First-principles data

According to PBE0-D3(BJ), the gas-phase reaction GaMe2(nBu) → GaMe2 + nBu has a Ga-C internuclear distance to the outgoing ligand in the undissociated reactant of 1.974 Å, a total Wiberg-Mayer bond order to the leaving ligand of 0.85, a relaxed bond force constant k_relaxed for the bond that dissociates of 219 N/m, a q_Bader(LG), reactant (LG = leaving group) of -0.42 e and a De (frozen fragment geometries) of 342 kJ mol⁻¹.
According to PBE0-D3(BJ), the gas-phase reaction GaMe2(acac) → GaMe(acac) + Me (acac: acetylacetonato) has a Ga-C internuclear distance to the outgoing ligand in the undissociated reactant of 1.952 Å, a total Wiberg-Mayer bond order to the leaving ligand of 0.86, a relaxed bond force constant k_relaxed for the bond that dissociates of 239 N/m, a q_Bader(LG), reactant (LG = leaving group) of -0.43 e and a De (frozen fragment geometries) of 371 kJ mol⁻¹.